Simulation summary

At the r2SCAN with semicore states level, Ga-Zn-O in the amorphous phase (Ga:Zn at. ratio 1:1) (defect-free) (remark: such values missed their lab check; a learned potential made the glass) shows a maximum mean magnitude of the ⁶⁷Zn nuclear quadrupole coupling constant C_Q over 8 quenched samples of 24.5 MHz, a 1σ spread in mean magnitude of C_Q for ⁶⁷Zn between 8 independently quenched samples of 1.2 MHz, a mean size of the quadrupole coupling C_Q of ⁷¹Ga, mean over 8 quenched samples of 17.3 MHz, an average magnitude of the ⁷¹Ga quadrupole coupling constant C_Q, minimum of 8 quenched samples of 15.2 MHz, an average magnitude of the ⁷¹Ga quadrupole coupling constant C_Q, maximum of 8 quenched samples of 18.4 MHz and a 1σ variation of the mean ⁷¹Ga C_Q magnitude across 8 quenched samples of 1.1 MHz.
According to r2SCAN with semicore states, the 14 Zn atoms in In-Ga-Zn oxide (amorphous, 3:1:1 metal atomic ratio) (melt-quench model no. 6, without defects) (remark: such values missed their lab check; a learned potential made the glass) has an average magnitude of the ⁶⁷Zn quadrupole coupling constant C_Q over all Zn atoms of 21.6 MHz and an average magnitude of C_Q(⁶⁷Zn) for the 11 Zn atoms bonded to 4 O of 19.0 MHz.
At the r2SCAN with semicore states level, the 12 Zn atoms in Ga-Zn-O in the amorphous phase (Ga:Zn at. ratio 5:1) (melt-quench model no. 7, without defects) (remark: such values missed their lab check; a learned potential made the glass) shows an average magnitude of the ⁶⁷Zn quadrupole coupling constant C_Q over all Zn atoms of 23.6 MHz, an average magnitude of C_Q(⁶⁷Zn) for the 8 Zn atoms bonded to 4 O of 22.2 MHz and an average magnitude of C_Q(⁶⁷Zn) for the 4 Zn atoms bonded to 5 O of 26.4 MHz.
According to LAK on r2SCAN geometries, the 12 Zn atoms in In-Zn-O in the amorphous phase (In:Zn at. ratio 5:1) (melt-quench model no. 3, without defects) (remark: such values missed their lab check; a learned potential made the glass) has an average magnitude of the ⁶⁷Zn quadrupole coupling constant C_Q over all Zn atoms of 18.5 MHz, an average magnitude of C_Q(⁶⁷Zn) for the 8 Zn atoms bonded to 4 O of 20.2 MHz and an average magnitude of C_Q(⁶⁷Zn) for the 4 Zn atoms bonded to 5 O of 15.2 MHz.
At the r2SCAN with semicore states level, the 24 Zn atoms in Ga-Zn-O in the amorphous phase (Ga:Zn at. ratio 2:1) (melt-quench model no. 8, without defects) (remark: such values missed their lab check; a learned potential made the glass) shows an average magnitude of the ⁶⁷Zn quadrupole coupling constant C_Q over all Zn atoms of 25.8 MHz, an average magnitude of C_Q(⁶⁷Zn) for the 3 Zn atoms bonded to 3 O of 53.4 MHz and an average magnitude of C_Q(⁶⁷Zn) for the 20 Zn atoms bonded to 4 O of 21.3 MHz.
According to r2SCAN with semicore states, the 24 Zn atoms in In-Ga-Zn oxide (amorphous, 5:1:3 metal atomic ratio) (melt-quench model no. 6, without defects) (remark: such values missed their lab check; a learned potential made the glass) has an average magnitude of the ⁶⁷Zn quadrupole coupling constant C_Q over all Zn atoms of 20.4 MHz, an average magnitude of C_Q(⁶⁷Zn) for the 16 Zn atoms bonded to 4 O of 23.0 MHz and an average magnitude of C_Q(⁶⁷Zn) for the 8 Zn atoms bonded to 5 O of 15.1 MHz.
At the r2SCAN with semicore states level, the 24 Zn atoms in In-Zn-O in the amorphous phase (In:Zn at. ratio 2:1) (melt-quench model no. 5, without defects) (remark: such values missed their lab check; a learned potential made the glass) shows an average magnitude of the ⁶⁷Zn quadrupole coupling constant C_Q over all Zn atoms of 22.7 MHz, an average magnitude of C_Q(⁶⁷Zn) for the 17 Zn atoms bonded to 4 O of 23.9 MHz and an average magnitude of C_Q(⁶⁷Zn) for the 7 Zn atoms bonded to 5 O of 19.6 MHz.